DFT results

Q: What does HSE06 give for a neutral carbon vacancy (VC) (site 4 of 5) in rhombohedral NbSi4C5 in R3m, no. 160 (40-atom simulation cell) (remark: doubtful: the average over energy may be far from the value at the Fermi level itself, and can even change the other way)?
A: The DOS within ~0.4 eV of EF is 0.157 states/eV per atom.

Q: What does HSE06 give for hexagonal VRh3 in P63/mmc, no. 194?
A: The theoretical E_gap is 0.00 eV.

Q: What does r2SCAN+D3(BJ)-ATM give for the (1 1 0) surface plane of cubic LiBa2RuO6 in Fm-3m, no. 225 (film thickness 5.6 Å)?
A: The E_vac − E_CBM is 4.75 eV.

Q: What does HSE06+D3 give for orthorhombic ZrGeSSe3 in Cmc21, no. 36?
A: The volume is 24.4 A^3/atom.

Task: estimate the r2SCAN+D4 result for the (11-20) surface plane of trigonal GaBNP in P3m1, no. 156 (film thickness 7.9 Å) (remark: doubtful: it includes the strain energy of another functional's geometry).
Answer: surface energy per unit area 1.31 J m⁻²

Q: What does revTPSS give for tetragonal Cu4NiAgAl6 in I4/mmm, no. 139?
A: The DOS within ~0.4 eV of EF is 0.225 states/eV per atom.

Q: What does PBEsol give for InGaSe3 in Cc?
A: The compression modulus is 29 GPa.

Q: What does HSE06 give for C substituting for N (site 1 of 2) in Zr4N3 in P-1 (1 in 12)?
A: The DOS within ~0.4 eV of EF is 0.297 states/eV per atom.

Q: What does HSE06 give for a neutral phosphorus vacancy (VP) in tetragonal germanium monophosphide (32-atom supercell, Ge-rich conditions) (remark: doubtful: it includes the strain energy of another functional's geometry)?
A: The E_f is 1.41 eV.

Task: estimate the EV93 result for rhombohedral FeCuSb2O6 in R3, no. 146 (remark: doubtful: a reported test of magnetic order or of stability may not show what is said of it).
Answer: net magnetization 0.50 μB per atom

Q: What does HISS give for the (1 0 0) surface plane of tetragonal LaAuAgGe2 in I-4m2, no. 119 (film thickness 8.7 Å)?
A: The theoretical E_gap is 0.00 eV.

Q: What does HSE06 give for an antimony dopant on a phosphorus site (SbP) (next to 3 Al and 1 In) in monoclinic ordered In0.25Al0.75P0.5As0.5 in Cm, no. 8 (substitution level 1/8)?
A: The length of lattice vector a is 13.40 Å, the length of lattice vector b is 4.048 Å, the c-axis length is 7.009 Å, the average bond length at the dopant site (4 nearest neighbors) is 2.644 Å and the volume change per atom is 2.194 %.

Task: estimate the PBE0 result for a neutral iridium vacancy (VIr) in monoclinic Fr4IrO4 in C2/m, no. 12 (36-atom simulation cell) (remark: not the ground state; doubtful).
Answer: theoretical max. energy gap near EF 0.634 eV

Task: estimate the PET-MAD-S 1.6 (machine-learned potential) result for cubic Hg4Po3Te in Pm-3m, no. 221.
Answer: S-wave velocity of the polycrystalline material 1.249 km/s and Debye temperature (elastic) 134.5 K

Task: estimate the LDA result for rhombohedral La2Y2Zn3Ga in R3m, no. 160 (remark: doubtful: it includes the strain energy of another functional's geometry).
Answer: heat of formation -0.36 eV atom⁻¹

Q: What does r2SCAN give for a (100)-cut slab of Fr2SnI4 (around 12 Å in thickness, indices relative to the ordered structure's axes)?
A: The E_vac − E_CBM is 3.19 eV.